DFT results

Formula	Symmetry	Case	Functional	Remark	G₀W₀ CBO vs. InP at the lowest-energy facet [eV]
AsLiPtS₂(001) slab	P2₁, monoclinic	against: InP	band alignment in G0W0 (on r2SCAN's bands)	about 0.8 eV more on a face of like energy	0.42